Computed values

| crystal | system | method | remark | standard deviation of the whole ESR pattern from In, Ga and H hyperfine splittings [mT] | standard deviation of the whole ESR pattern from In, Ga and H hyperfine splittings (without the nucleus that adds most) [mT] | participation ratio of the spin (as a share of a cell of about 170 atoms) |
|---|---|---|---|---|---|---|
| a-InGaZnO4 obtained at a quenching rate of 270 K ps⁻¹ | O vacancy (charge +1; the missing O was bonded to 1 In and 2 Zn; nearest metals Zn at 1.7 Å, In at 1.9 Å, Zn at 2.3 Å, In at 3.3 Å and Zn at 3.3 Å) | HSE06 on r2SCAN geometries | not checked against measurements; a learned potential made the glass; it may ionize in a larger cell; this form is never the stable one in HSE06 | 436.7 | 15.7 | 0.034 |